## tetragonal CaYRhPt (P4mm)
DFT (r2SCAN) results
width of hyperbolic range: 0.00 eV
mean interband ε2 from 800 to 2500 nm: 54